Computed values

Compound & Symmetry & Functional & Result \\
\hline
lithium tin vanadium bromide (Li$_2$SnVBr$_6$) & R3 & r²SCAN+U+rVV10 & energy above the ground-state hull 50 meV/atom; ρ 4.25 g cm⁻³; formation enthalpy with spin-orbit coupling -1.250 eV atom⁻¹ \\
barium iridium oxide (BaIr$_2$O$_6$) & P-31m & HSE06 & smallest principal electron effective mass 1.2 mₑ; largest principal electron effective mass 3.1 mₑ; m$_e$* (DOS) 2.4 mₑ; electron effective density of states (Nc) at 300 K 9.2e+19 cm^-3; effective mass (holes) 5.1 mₑ; effective mass of holes m$_h$ along the lowest-mass direction 2.5 mₑ \\
lithium tantalum oxide (LiTaO$_3$) & Cmcm & r2SCAN & VB1–VB2 splitting 0.08 eV \\
K$_3$Fe(PO$_4$)$_2$ & P-3m1 & r²SCAN+U & m$_e$* (DOS) 9.3 mₑ; electron effective density of states (Nc) at 300 K 7.1e+20 cm^-3; energy separation to the next conduction band of the same spin 0.07 eV; effective mass (holes) 3.6 mₑ; density-of-states mass m$_d$* for holes 6.6 mₑ; effective density of states in the valence band at 300 K 4.3e+20 cm^-3 \\
ordered K$_{0.5}$Na$_{0.5}$CaBr$_3$ & R3 & r²SCAN+rVV10 & VB1–VB2 splitting 0.01 eV \\
calcium iron nitride (Ca$_6$FeN$_5$) & P6$_3$/mcm & r2SCAN & shortest Fe–N bond length 1.79 Å; shortest Ca–N bond length 2.40 Å \\
manganese nickel ruthenium germanide (MnNiRuGe) & F-43m & r2SCAN & N_3d(E$_F$) of Mn in states/(eV·Mn atom) 0.15; N_3d(E$_F$) of Ni in states/(eV·Ni atom) 0.11; N_4d(E$_F$) of Ru in states/(eV·Ru atom) 0.51; N_4s(E$_F$) of Ge in states/(eV·Ge atom) 0.019; N_4p(E$_F$) of Ge in states/(eV·Ge atom) 0.16 \\
TlV(SO$_4$)$_2$ & R-3 & r²SCAN+U & magnetization 0.14 T \\